SiH2F2(a) → SiH2F(a) + F(a) on the Pt(111) facet by harmonic transition-state theory on RPBE//rev-vdW-DF2 (remark: it probably has a faster way to split; only an estimate, as no saddle converged; a reactant or product has no intact minimum) => log10 kb (s⁻¹ per site, unit coverages) at 300 °C 13.1
the reaction BH3* + Cl* → BH2* + HCl* on Ir(111) precovered with 7.8 Cl per nm², 1.03 nm² cell by harmonic transition-state theory on r²SCAN+rVV10//rev-vdW-DF2 (remark: the same calculation in rev-vdW-DF2 missed its lab check on clean surfaces' barriers; the layer rearranges into a higher form than its reference, and a lower one may exist; an adsorbed state may be short-lived; the search may have missed a lower arrangement of the layer; further bonds break past the saddle) => log10 kb (s⁻¹ per site, unit coverages) at 300 °C 4.8
Si3H8* → SiH3SiHSiH3* + H* step on IrSi(011) with Si termination, axes b < a < c, and 5.1 F per nm² preadsorbed, supercell area of 1.57 nm² by harmonic transition-state theory on RPBE//rev-vdW-DF2 (remark: a bond is so stretched that an adsorbate may be little more than its pieces; an adsorbed state may be short-lived; the saddle is mainly another motion than the bond's breaking) => log10 kb (s⁻¹ per site, unit coverages) at 300 °C -0.1
the reaction Si2H6* → 2 SiH3* on Mo(321) precovered with 10.8 F per nm², 1.11 nm² cell by harmonic transition-state theory on r²SCAN+rVV10//rev-vdW-DF2 (remark: the same calculation in rev-vdW-DF2 missed its lab check on clean surfaces' barriers; the layer rearranges into a higher form than its reference, and a lower one may exist; the barrier may be too low, as DFT didn't follow the whole path) => log10 kb (s⁻¹ per site, unit coverages) at 300 °C 1.9, base-10 logarithm of the reaction probability per incident gas molecule at 300 °C, if not blocked by the layer 0.0